DFT results

At the r2SCAN+U level, the potassium strontium neptunium oxide K4SrNp3O12 (Im-3m, No. 229) shows an average Bader volume of K of 19.0 Å^3, an average Bader volume of Sr of 16.1 Å^3, an average Bader volume of Np of 14.0 Å^3 and an average Bader volume of O of 15.7 Å^3. According to r2SCAN+rVV10, GeO2N (P2/m, No. 10) has an average Bader volume of Ge of 7.0 Å^3, an average Bader volume of O of 14.0 Å^3 and an average Bader volume of N of 16.1 Å^3. According to r²SCAN, AuSn2S (R-3m) has an average Bader volume of Au of 25.9 Å^3, an average Bader volume of Sn of 20.6 Å^3 and an average Bader volume of S of 24.4 Å^3. At the r²SCAN level, PuNiGa intermetallic (P-62m, No. 189) shows an average Bader volume of Pu of 20.4 Å^3, an average Bader volume of Ni of 15.7 Å^3 and an average Bader volume of Ga of 16.6 Å^3.